First-principles data

Crystal  Symmetry  Case  Method  Remark  ²⁷Al Fermi contact coupling A_iso [MHz]  ²⁷Al anisotropic hyperfine constant b (A∥ = a + 2b) [MHz]
wurtzite AlN  -  As replacing Al, charge +1, spin 1/2, about Cs symmetry, nucleus: Al with 4 N at 1.88 to 1.90 Å, 8.01 Å from the atom with the most spin, mean of 2 alike  r2SCAN on HSE06 geometries  this charge is never the stable one; rough, as it's sensitive to the k-mesh; the isotropic part lacks core polarization  6.47  0.31
alpha-Al₂O₃  No. 167  complex of Ca replacing Al and C replacing Al, charge -3, spin 1/2, about C1 symmetry, nucleus: Al with 6 O at 1.81 to 2.04 Å, 2.78 Å from the atom with the most spin  r2SCAN on HSE06 geometries  the isotropic part lacks core polarization  42.2  2.95